First-principles data

## AlAuAg₂ in #139
DFT (r2SCAN) results
resistivity times mean free path along worst axis: 14.8 ×10⁻¹⁶ Ω m²

## Zn₂PtBa in #160
DFT (r2SCAN) results
resistivity times mean free path along worst axis: 22.3 ×10⁻¹⁶ Ω m²

## BiAg in #11
r2SCAN+rVV10 results
resistivity times mean free path along worst axis: 10.9 ×10⁻¹⁶ Ω m²

## Pd2CuP in Pnma
DFT (r2SCAN) results
resistivity times mean free path along worst axis: 23.4 ×10⁻¹⁶ Ω m²